DFT results

| Compound | Symmetry | Method | Theoretical electronic band gap [eV] |
|---|---|---|---|
| TlSb4F13 | I-4 | r²SCAN+rVV10 | 5.12 |
| Cs3AgC4 | R-3m | GW (G0W0@r²SCAN) | 4.77 |